formula, space group, system, method, remark, magnetization M [μ_B/atom]
UNi₂B₂C, I4/mmm, +0.75% [110] uniaxial strain, PBEsol+SOC, -, 0.00
Mn₂Ir₂Co₂GaSi, P4̄m2, -, PBEsol, -, 1.13
LaFe4Al8, I4/mmm, at 5 GPa, WC, -, 0.43
NpPd₂Ge₂, I4/mmm, -, HISS, doubtful: it relaxed to a cell whose proportions differ from the given one's by over 8%, 0.87